| Formula | Space group | System | Theory | Remark | Result |
|---|---|---|---|---|---|
| BN | F-43m | S on N's site next to interstitial H, charge +1, spin 1/2, about Cs symmetry, nucleus: N with 1 H at 1.03 Å and 3 B at 1.53 to 1.54 Å, 2.37 Å from the atom with the most spin | DD-PBE0 on HSE06 geometries | this charge is never the stable one | isotropic ¹⁴N hyperfine coupling a 51.7 MHz; axial ¹⁴N hyperfine coupling b (A∥ = a + 2b) 10.8 MHz; quadrupole coupling eQVzz/h of ¹⁴N 0.30 MHz; net spin on the atom (in its Voronoi cell) 0.158 electrons |
| wurtzite AlN | P63mc | Ag on Al's site, charge 0, spin 1, about C1 symmetry, nucleus: N with 3 Al at 1.88 Å and 1 Ag at 2.17 Å, 3.42 Å from the atom with the most spin | r2SCAN on HSE06 geometries | in a test radical the isotropic part was over 25% off the all-electron value | isotropic ¹⁴N hyperfine coupling a 15.6 MHz; axial ¹⁴N hyperfine coupling b (A∥ = a + 2b) 9.70 MHz |
| beta-silicon nitride | P63/m, no. 176 | boron on the silicon site adjacent to germanium on the silicon site, charge 0, spin 1/2, about Cs symmetry, nucleus: N with 1 B at 1.58 Å and 2 Si at 1.73 Å, 2.59 Å from the atom with the most spin, mean of 2 alike | r2SCAN on HSE06 geometries | in a test radical the isotropic part was over 25% off the all-electron value | isotropic ¹⁴N hyperfine coupling a 3.51 MHz; axial ¹⁴N hyperfine coupling b (A∥ = a + 2b) 1.98 MHz |
| α-gallium(III) nitride | - | manganese on the gallium site adjacent to phosphorus on the nitrogen site, charge 0, spin 2, about C3v symmetry, nucleus: N with 3 Ga at 1.92 to 1.94 Å and 1 Mn at 1.99 Å, 1.99 Å from the atom with the most spin, mean of 3 alike | r2SCAN on HSE06 geometries | in a test radical the isotropic part was over 25% off the all-electron value | isotropic ¹⁴N hyperfine coupling a 1.82 MHz; axial ¹⁴N hyperfine coupling b (A∥ = a + 2b) -0.37 MHz |